rVV10 run on ZrSn2S2Se4 (space group Cm), 2D sheet, 1-layer (remark: doubtful: the gap is so narrow that the bands may be inverted) finished: hole mass (harmonic mean over directions) = 0.260 m_e
r2SCAN meta-GGA run on MnRu2RhGa2 (space group C2/m) (remark: not the ground state) finished: volume = 13 Å³/atom
r2SCAN meta-GGA run on (1 1 0)-oriented Ba2SrMg surface (space group P4mm), thickness t = 15.0 Å finished: mean distance to the nearest neighbour = 3.783 Å, distance between the film's outermost nuclei = 12.42 Å, shortest distance between two atoms = 3.486 Å
SCAN run on Nb2TaV2Al (space group C2/m) finished: density of states within about 0.4 eV of the Fermi level = 0.976 states/eV per atom
r2SCAN meta-GGA run on ordered Hf0.5Ti0.5C, thin film exposing the (100) face, around 10 Å thick, {110} surface in the parent cubic setting, substitutional Cr on the outermost Ti sites finished: work function = 3.9 eV
PET-OMat-S (machine-learned potential) run on Hf4MnFe3 (space group P4/mmm) finished: volume = 15 Å³/atom
HSE06 hybrid DFT run on (0 1 0)-oriented Fe4Pd3Ni surface (space group C2/m), thickness t = 4.1 Å finished: calculated band gap = 0.0 eV
r2SCAN meta-GGA run on (0 1 0)-oriented La2PtCuGe4 surface (space group Amm2), thickness t = 6.5 Å finished: surface energy = 1.2 J/m2
vdW-DF-C09 run on Mo2ReS5Te (space group Cm), 2D sheet, 1-layer finished: density of states within about 0.2 eV of the Fermi level = 0.441 states/eV per atom
HSE06 hybrid DFT run on Y2SiS (space group I4_1/amd) finished: calculated band gap = 0.0 eV
BEEF-vdW run on TaNb4VN6 (space group R3), neutral tantalum-site vacancy, 48-atom cell, μi = μi(pure element) (remark: doubtful: it includes the strain energy of another functional's geometry) finished: defect formation energy = 2.1 eV
r2SCAN+rVV10 run on CaMgAl4 (space group F-43m) finished: density of states within about 0.4 eV of the Fermi level = 0.442 states/eV per atom
rMS-RPBEl run on Ni2Si3 (space group P63/mmc), neutral Ni vacancy, 40-atom cell finished: density of states within about 0.4 eV of the Fermi level = 0.278 states/eV per atom
HISS+SOC run on Hf2Se3Te (space group Pm) finished: calculated widest gap near the Fermi level = 0.541 eV, calculated gap between filled and empty levels = 0.541 eV
HSE06 hybrid DFT run on (11-20)-oriented RuCo2PtAl4 surface (space group R-3m), thickness t = 10.3 Å (remark: doubtful: it includes the strain energy of another functional's geometry) finished: surface energy = 2.2 J/m2
MEAM (force field) run on (10-10)-oriented Mn5Ni surface (space group P-62m), thickness t = 7.4 Å finished: surface energy = 1.6 J/m2
r2SCAN meta-GGA run on Cd3ZnSSe3 (space group Amm2), neutral cadmium-site vacancy (next to 1 S and 3 Se), supercell size: 32 atoms finished: mean outward shift of the defect site's first shell of neighbours = -0.146 Å, largest shift of a host atom = 0.208 Å
HISS run on (1 1 0)-oriented polar orthorhombic hafnia surface (space group Pca2_1), thickness t = 10.9 Å finished: calculated band gap = 5.9 eV; vs measured: HfO2 (phase not stated): band gap 5.6 eV (approximate, gate dielectric)
OFR2 run on Hf2Ta3 (space group C2/m) (remark: doubtful: it includes the strain energy of another functional's geometry) finished: energy of formation = 0.1 eV/atom
r2SCAN meta-GGA run on Nb2Pt3 (space group C2/m), substitutional iron impurity at the platinum site (next to 8 Nb and 4 Pt), substitution level 1/21 finished: density of states within about 0.4 eV of the Fermi level = 0.638 states/eV per atom
MACE-MPA-0 (machine-learned potential) run on Hf3ZrIn3 (space group P6_3/m) finished: elastic constant C44 = 30.11 GPa, Poisson's ratio (Hill average) = 0.336, longitudinal speed of sound in a polycrystal = 3.536 km/s, transverse speed of sound in a polycrystal = 1.759 km/s, elastic Debye temperature = 209.1 K
GGA-PBEsol run on Co6Fe3Al2In (space group Immm) finished: density of states within about 0.4 eV of the Fermi level = 0.496 states/eV per atom, spin polarisation near the Fermi level = -10.86 %, shear modulus (Hill average) = 94.34 GPa, Young's modulus (Hill average) = 244.8 GPa, largest spin moment on one atom = 2.784 μB, energy of mixing from Co2FeAl and Co2FeIn in the Fm-3m structure = 9.560 meV/atom
r2SCAN+SOC run on Ba2Ga3Sn (space group Pmm2) finished: density of states within about 0.4 eV of the Fermi level = 0.418 states/eV per atom
DFT-LDA run on Au3Ag2In4 (space group P3m1) finished: density of states within about 0.4 eV of the Fermi level = 0.359 states/eV per atom
rVV10 run on Mo3Se3STe2 (space group Cm) finished: bulk modulus = 47 GPa
r2SCAN-L run on C15 NbCr2 (space group Fd-3m), substitutional tin impurity at the chromium site, substitution level 1/16 finished: density of states within about 0.4 eV of the Fermi level = 1.001 states/eV per atom
GGA-PBEsol run on CaY3Ag4 (space group P4/mmm), neutral Ag-on-Y antisite (site 2 of 3), 32-atom cell, from the pure elements finished: defect formation energy = 1.0 eV
GGA-PBEsol run on (1 0 0)-oriented CaRhSi surface (space group P4/nmm), thickness t = 4.1 Å finished: density of states within about 0.2 eV of the Fermi level = 0.914 states/eV per atom
r2SCAN+SOC run on Au3Ag2 (space group I4/mmm) (remark: doubtful) finished: density of states within about 0.2 eV of the Fermi level = 0.291 states/eV per atom
r2SCAN meta-GGA run on (10-10)-oriented K2AgNiBr6 surface (space group R-3), thickness t = 6.3 Å finished: net moment = 0.2 μB/atom
PET-OMat-S (machine-learned potential) run on Pt2AlIn2 (space group Cm) finished: energy of mixing from Pt2In3 and Pt2Al3 in the P-3m1 structure = 84.57 meV/atom
GGA-PBEsol run on Ti4RhAg, (110) film, about 8 Å thick, with Ir for the outermost Rh finished: mean distance to the nearest neighbour = 2.653 Å, height between the outermost atoms = 6.449 Å, distance from a replaced site to the nearest atom of the rest of the film = 2.551 Å